Computed values

## wurtzite ZnO (space group P63mc), Fe migration by the interstitial mechanism, path: the lowest for long-range travel within one plane, charge +2
r2SCAN results
remark: a rival form or path lies close; not checked against measurements
ΔVm (> 0 if the migration barrier rises under compression): 2.9 Å3

## sinoite (disilicon dinitride oxide), Cr_i migration, path: the lowest for long-range travel along one line, charge +2
HSE06 results
remark: a rival form or path lies close; not checked against measurements
ΔVm (> 0 if the migration barrier rises under compression): -0.2 Å3

## zinc-blende ZnS (space group F-43m), B migration by the interstitial mechanism, path: the lowest for long-range travel, charge -1
HSE06 results
remark: a rival form or path lies close; not checked against measurements
ΔVm (> 0 if the migration barrier rises under compression): -1.1 Å3
strain derivative of the migration barrier for biaxial strain in the (001) plane (tensile positive), minimum over orientations: -82 meV/%
maximum ∂Em/∂ε_biax over orientations, (001) plane, tensile strain positive: 115 meV/%
min. dE_m/dε over orientations (uniaxial stress ∥ [110], tensile ε > 0): -76 meV/%
max. dE_m/dε over orientations (uniaxial stress ∥ [110], tensile ε > 0): 78 meV/%

## hafnium orthosilicate (space group I4_1/amd, No. 141), Zr_i migration, path: the lowest for long-range travel along one line, charge +4
r2SCAN results
remark: a rival form or path lies close; not checked against measurements
ΔVm (> 0 if the migration barrier rises under compression): 1.7 Å3
rate of change of the diffusion barrier with equibiaxial tensile strain in the (001) plane: -319 meV/%
dE_m/dε (uniaxial stress ∥ [100], tensile ε > 0): -151 meV/%

## theta-aluminium oxide (space group C2/m, No. 12), N_i migration, path: the lowest for long-range travel along one line, charge -3
PBEsol results
remark: a rival form or path lies close; not checked against measurements
ΔVm (> 0 if the migration barrier rises under compression): -3.0 Å3
rate of change of the diffusion barrier with equibiaxial tensile strain in the (001) plane: 51 meV/%
dE_m/dε (uniaxial stress ∥ [100], tensile ε > 0): 82 meV/%